Crystal, Symmetry, Case, Method, Remark, Result
Ca₂Cu₃, "Cmce, No. 64", (010)-oriented surface, RPBE, relaxed again to a volume 8% larger than its try's, adsorption energy of H by RPBE -0.46 eV; adsorption energy of S by RPBE -2.92 eV; adsorption energy of H less that of S by RPBE 2.46 eV
Hf₃Se₂, "P6₃/mmc, No. 194", "(0001)-oriented surface, slab: large", RPBE, -, adsorption energy of H by RPBE -1.00 eV
HgZn₂Te₃, "Cc, No. 9", (010)-oriented surface, RPBE, relaxed again to a volume 10% larger than its try's, adsorption energy of H by RPBE 1.20 eV
Ta₂Mo₃, "I4/mmm, No. 139", -, RPBE, -, adsorption energy of H by RPBE -0.72 eV; adsorption energy of OH by RPBE -1.26 eV; adsorption energy of H less that of OH by RPBE 0.53 eV